Computed values

Crystal	Case	Method	Remark	Result
thermal ALD of NiAl on Al-terminated NiAl(100) from Ni(dmap)2, then Al(CH3)2Cl, then H2	doses: 10 Pa for 2 s then 100 Pa for 10 s then 100 Pa for 10 s, with 5 s purges, dmap: 1-dimethylamino-2-propoxide	a mean-field microkinetic model on RPBE//rev-vdW-DF2 (worse than guessing on published processes)	this model missed its lab check; growth from the precursor alone may be false; the precursor already loosens a ligand as it lands; the model has no sink for the precursor's carbon, so any that stays limits growth; saturation is unsure, as dense layers rebuild the surface; no growth of NiAl, with solid C favoured; that may be false, as this functional puts deposition too far uphill; not yet steady	net Al growth per cycle (200 °C) 0.059 atoms/nm²; net Ni growth per cycle (200 °C) 0.057 atoms/nm²
thermal ALD of Ni2Al3 on Al-terminated Ni2Al3(10-11) from NiCp2, then AlH3(N(CH3)3)	doses: 10 Pa for 2 s then 100 Pa for 10 s, with 5 s purges	a mean-field microkinetic model on RPBE//rev-vdW-DF2 (worse than guessing on published processes)	this model missed its lab check; the model has no sink for the precursor's carbon, so any that stays limits growth; some by-products' volatility is assumed; the cycles deposit an excess of the co-reactant's metal; the co-reactant alone keeps depositing its own metal	net Al growth per cycle (400 °C) 1e+07 atoms/nm²; net Ni growth per cycle (400 °C) 0.00 atoms/nm²
thermal ALD of RuAl on Al/Ru-terminated RuAl(110) from Ru(acac)2(CO)2, then Al(CH3)3	doses: 10 Pa for 2 s then 100 Pa for 10 s, with 5 s purges, acac: acetylacetonate	a mean-field microkinetic model on rev-vdW-DF2 (worse than guessing on published processes)	this model missed its lab check; the model has no sink for the precursor's carbon, so any that stays limits growth; no growth of RuAl, with solid C favoured; that may be false, as this functional puts deposition too far uphill	net Al growth per cycle (100 °C) 0.00 atoms/nm²; net Ru growth per cycle (100 °C) 0.00 atoms/nm²; net Al growth per cycle (200 °C) 0.0052 atoms/nm²; net Ru growth per cycle (200 °C) 0.00 atoms/nm²; net Al growth per cycle (400 °C) 0.027 atoms/nm²; net Ru growth per cycle (400 °C) 0.00 atoms/nm²
thermal ALD of ZrAl3 on Al-terminated D023-ZrAl3(110) from Zr(N(CH3)2)3Cp, then AlH3(N(CH3)3)	doses: 10 Pa for 2 s then 100 Pa for 10 s, with 5 s purges	a mean-field microkinetic model on r2SCAN+rVV10//rev-vdW-DF2 (worse than guessing on published processes)	this model missed its lab check; the model has no sink for the precursor's carbon, so any that stays limits growth; the cycles deposit an excess of the co-reactant's metal; the co-reactant alone keeps depositing its own metal	net Al growth per cycle (400 °C) 1.1e+07 atoms/nm²; net Zr growth per cycle (400 °C) 0.00 atoms/nm²